- aqueous hydrolysis of the Si-N bond of Si(OSiH₃)(NH₂)₂-NHSiH₃ (SiON cluster model) assisted by H₃PO₄, 1 M etchant, 3 more waters treated explicitly, associative channel: ωB97M-V/SMD//B3LYP-D4 (remark: this method missed its lab check) Eel(TS4, H transfer) − Eel(separated reactants) -130.5 kJ mol⁻¹, electronic energy ΔE of the fourth reaction intermediate (adduct) referenced to infinitely separated reactants -140.8 kJ mol⁻¹, TS5 electronic energy for the Si–O scission step referenced to the reactants at infinite separation -110.8 kJ mol⁻¹, ΔEel(INT5, adduct) vs. separated reactants -131.9 kJ mol⁻¹, electronic energy of the sixth transition state relative to the separated reactants (2 H transfers) -84.0 kJ/mol, electronic energy of the sixth intermediate relative to the separated reactants (adduct) -99.2 kJ/mol
- aqueous cleavage of the Ti-N bond of Ti(OOH)(OH)2-NHTi(OH)3 (a cluster model of titanium nitride in peroxide) by HO2⁻ (keeping its O-O bond), plus 3 explicit H2O, etchant conc. 1 M, route beginning with attachment of the incoming group to the metal: ωB97M-V/SMD//B3LYP-D4 (remark: this method missed its lab check; includes the metal's uptake of water; the metal may hold too few waters; forms with a further bridge, which can be much lower, were left out) electronic energy of the fourth transition structure (breaking of the Ti–N bond) measured from the reactants at infinite separation -126.4 kJ mol⁻¹, ΔE_elec of the product complex vs. separated reactants -193.2 kJ mol⁻¹
- aqueous-phase acidic hydrolysis of the silicon–nitrogen bond by H₃O⁺ in silicon nitride modeled as the Si(NH₂)₂F-NH₂ cluster, 1 M etchant, 3 more waters treated explicitly, associative channel: ωB97M-V/SMD//B3LYP-D4 (remark: this method missed its lab check; the vibrations don't confirm a saddle) electronic energy of the fourth transition state relative to the separated reactants (Si-O forms) -133.7 kJ/mol
- Ta-O cleavage by aqueous HO₂⁻ (O-O bond preserved) in a TaO(OH)₂-OTaO(OH)₂ cluster representing Ta₂O₅, plus 3 explicit H2O, etchant conc. 1 M, route beginning with attachment of the incoming group to the metal: ωB97M-V/SMD//B3LYP-D4 (remark: this method missed its lab check; no saddle was found, so a constrained structure stands in for it; includes the metal's uptake of water; the metal may hold too few waters; forms with a further bridge, which can be much lower, were left out) electronic energy of the fourth transition structure (breaking of the Ta–O bond) measured from the reactants at infinite separation -169.6 kJ mol⁻¹
- the aqueous cleavage of the Si-O bond of SiF3-OSiH3 (a cluster model of SiO2) by NH3, 3 further explicit waters, etchant at 1 mol/L, associative path: ωB97M-V/SMD//B3LYP-D4 (remark: this method missed its lab check) electronic energy of the fourth transition structure (breaking of the Si–O bond) measured from the reactants at infinite separation -57.7 kJ mol⁻¹, ΔE_elec of the product complex vs. separated reactants -79.1 kJ mol⁻¹
- the aqueous cleavage of the Si-N bond of SiF3-N(SiH3)2 (a cluster model of silicon nitride) by water (helped by F⁻), 3 further explicit waters, etchant at 1 mol/L, associative path: ωB97M-V/SMD//B3LYP-D4 (remark: this method missed its lab check) electronic energy of the fourth transition state relative to the separated reactants (Si-F breaks and H transfer) -43.5 kJ/mol, electronic energy ΔE of the fourth reaction intermediate (adduct) referenced to infinitely separated reactants -89.6 kJ mol⁻¹, electronic energy of the fifth transition state relative to the separated reactants (H transfer) -59.8 kJ/mol, ΔEel(INT5, adduct) vs. separated reactants -60.0 kJ mol⁻¹, electronic energy of the sixth transition state relative to the separated reactants (Si-N breaks) -68.4 kJ/mol, ΔE_elec of the product complex vs. separated reactants -98.0 kJ mol⁻¹
- germanium-silicon bond oxidation by an aqueous etchant of H₂O₂ plus HF in the Ge(SiH₃)(OH)₂-SiH₃ cluster used to model SiGe, nonconcerted oxidation, 3 additional explicit H₂O, 1 M preformed etchant complex: ωB97M-V/SMD//B3LYP-D4 (remark: this method missed its lab check; no saddle was found, so a constrained structure stands in for it) electronic energy of the fourth transition state relative to the separated reactants (Si-O forms) -44.5 kJ/mol
- peracetic acid oxidation of the Si-H bond of Si(OH)F₂-H in water, 3 extra explicit H2O, [etchant] = 1 M, multistep oxidation pathway: ωB97M-V/SMD//B3LYP-D4 (remark: this method missed its lab check; probably too high, as this functional overestimates saddles with a long O-O bond) electronic energy of the fourth transition state relative to the separated reactants (H-O forms, Si-H breaks and O-O breaks) 31.6 kJ/mol
- aqueous SiF₃-OSi(NH₂)₃ + HF reaction (Si–O cleavage, silicon oxynitride cluster model), 1 M etchant, 3 more waters treated explicitly, associative channel: ωB97M-V/SMD//B3LYP-D4 (remark: this method missed its lab check) Eel(TS4, H transfer) − Eel(separated reactants) -84.5 kJ mol⁻¹, electronic energy ΔE of the fourth reaction intermediate (adduct) referenced to infinitely separated reactants -95.7 kJ mol⁻¹, TS5 electronic energy for the Si–O scission step referenced to the reactants at infinite separation -92.2 kJ mol⁻¹, ΔE_elec of the product complex vs. separated reactants -111.3 kJ mol⁻¹
- H₂O₂-mediated Ge–O bond scission in the GeO₂ model cluster Ge(OH)₃-OGeH₃ in water without cleavage of the etchant's O–O bond, 1 M etchant, 3 more waters treated explicitly, associative channel: ωB97M-V/SMD//B3LYP-D4 (remark: this method missed its lab check) electronic energy of the fourth transition structure (breaking of the Ge–O bond) measured from the reactants at infinite separation -16.6 kJ mol⁻¹, ΔE_elec of the product complex vs. separated reactants -28.5 kJ mol⁻¹
- attack of OH⁻, accompanied by N(CH₃)₄⁺, that cleaves the Si–O bond of SiF₃-OSi(OH)₃ (a molecular model of SiO₂) in water, 1 M pre-complexed etchant, +3 explicit H2O, associative route: ωB97M-V/SMD//B3LYP-D4 (remark: this method missed its lab check; the vibrations don't confirm a saddle) electronic energy of the fourth transition structure (breaking of the Si–O bond) measured from the reactants at infinite separation -131.8 kJ mol⁻¹
- the aqueous cleavage of the Ge-O bond of GeF3-OSiH3 (a cluster model of SiGe's oxide) by water, 3 further explicit waters, in pure water, associative path: ωB97M-V/SMD//B3LYP-D4 (remark: this method missed its lab check) electronic energy of the fourth transition structure (breaking of the Ge–O bond) measured from the reactants at infinite separation -65.6 kJ mol⁻¹, ΔE_elec of the product complex vs. separated reactants -84.3 kJ mol⁻¹